DFT results

Formula, Space group, System, Functional, Remark, Result
orthorhombic Sr2OI2, "Ibam, no. 72", under biaxial strain of -1% in the (100) plane, PET-OMat-S+D3(BJ) (machine-learned potential), -, elastic strain energy 0.915 meV atom⁻¹; mean in-plane normal stress in the tension-positive convention -0.462 GPa
tetragonal Ba2HfS2Se2, "I4/mmm, no. 139", under biaxial strain of +2.4% in the (001) plane, SG4, -, elastic strain energy 13.40 meV atom⁻¹; mean in-plane normal stress in the tension-positive convention 3.088 GPa
tetragonal FrInO2, "I-42d, no. 122", uniaxial [100] strain of -1%, SCAN+rVV10, -, elastic strain energy 0.534 meV atom⁻¹; stress along the uniaxial loading direction (positive for tension) -0.718 GPa
tetragonal PbSe2, "I4/mcm, no. 140", "+1.5% (001) biaxial strain, out-of-plane dimension fixed", r2SCAN meta-GGA, -, elastic strain energy 4.698 meV atom⁻¹; mean in-plane normal stress in the tension-positive convention 1.788 GPa
monoclinic CaSbO2Cl, "P21/m, no. 11", "+2% (001) biaxial strain, out-of-plane dimension fixed", PBEsol+D3(BJ), -, elastic strain energy 5.104 meV atom⁻¹; mean in-plane normal stress in the tension-positive convention 2.405 GPa
monoclinic MgGeP2O8, "C2/m, no. 12", "[001] axis strained by +2%, remaining dimensions unchanged", r2SCAN meta-GGA, -, elastic strain energy 1.631 meV atom⁻¹; stress along the uniaxial loading direction (positive for tension) 2.452 GPa
tetragonal CuGa3As2Te2, "P-4m2, no. 115", under biaxial strain of +0.5% in the (110) plane, DFT-LDA, -, elastic strain energy 0.326 meV atom⁻¹; mean in-plane normal stress in the tension-positive convention 0.444 GPa
hexagonal ZrAuAl, "P63/mmc, no. 194", uniaxial [11-20] strain of -1.5%, PET-OMAD-S (machine-learned potential), -, elastic strain energy 2.091 meV atom⁻¹; stress along the uniaxial loading direction (positive for tension) -2.503 GPa
α-quartz GeO2, "P3121, no. 152", "+3% (0001) biaxial strain, out-of-plane dimension fixed", rigid-ion Morse (force field), doubtful, elastic strain energy 7.622 meV atom⁻¹; mean in-plane normal stress in the tension-positive convention 3.796 GPa
MgCdZnS3, P3m1, -1.2% biaxial strain in the (0001) plane, DFT (PBEsol), -, elastic strain energy 2.439 meV atom⁻¹; mean in-plane normal stress in the tension-positive convention -1.338 GPa
monoclinic Ba2Er2O5, "C2/m, no. 12", "+2.25% (010) biaxial strain, out-of-plane dimension fixed", rigid-ion Morse (force field), -, elastic strain energy 10.39 meV atom⁻¹; mean in-plane normal stress in the tension-positive convention 4.105 GPa
Sn3S4Se2, C2/m, -4.5% uniaxial strain along [010], PET-MAD-S 1.6+D3(BJ) (machine-learned potential), -, elastic strain energy 17.47 meV atom⁻¹; stress along the uniaxial loading direction (positive for tension) -5.415 GPa
orthorhombic CaMgO2, "Pmmn, no. 59", "+2.4% (001) biaxial strain, out-of-plane dimension fixed", BLYP, -, elastic strain energy 11.50 meV atom⁻¹; mean in-plane normal stress in the tension-positive convention 6.302 GPa
GaAlAs2, P3m1, +1% biaxial strain in the (0001) plane, GFN1-xTB (tight binding), -, elastic strain energy 1.876 meV atom⁻¹; mean in-plane normal stress in the tension-positive convention 1.282 GPa
β-Ga2O3, C2/m, "+2% biaxial strain in the (001) plane, other dimensions held", DFT (PBEsol), -, elastic strain energy 10.12 meV atom⁻¹; mean in-plane normal stress in the tension-positive convention 7.413 GPa
tetragonal ordered Na0.5Li0.5InTe2, "I-4, no. 82", [001]–[100] shear strain: +3%, DFT (PBEsol), -, elastic strain energy 1.042 meV atom⁻¹; shear component of the stress tensor 0.317 GPa